AlBiCdTe [R3m] by r²SCAN+rVV10 -> κ_lat along the a axis at 300 K from the phonon Boltzmann equation in r2SCAN 6.44 W m-1 K-1, lattice thermal conductivity along the b axis at 300 K (BTE, r2SCAN) 6.44 W m-1 K-1, lattice thermal conductivity along the c axis at 300 K (BTE, r2SCAN) 5.74 W m-1 K-1, κ-weighted median phonon MFP (r2SCAN, BTE, 300 K) 87.9 nm, isotopically pure average lattice thermal conductivity at 300 K (r2SCAN, BTE) 6.28 W m-1 K-1, fractional four-phonon contribution to the inverse lifetime of heat-carrying phonons at 300 K from Boltzmann transport theory at the r2SCAN level 26.9 %
AsBiGa2 [I-42d] by r²SCAN+rVV10 (remark: without scattering by electrons) -> κ_lat along the a axis at 300 K from the phonon Boltzmann equation in r2SCAN 11.43 W m-1 K-1, lattice thermal conductivity along the b axis at 300 K (BTE, r2SCAN) 11.43 W m-1 K-1, lattice thermal conductivity along the c axis at 300 K (BTE, r2SCAN) 10.29 W m-1 K-1, isotopically pure average lattice thermal conductivity at 300 K (r2SCAN, BTE) 11.10 W m-1 K-1, phonon thermal conductivity κ_ph in the direction where it is highest, from the Boltzmann equation with r2SCAN at 300 K 11.43 W m-1 K-1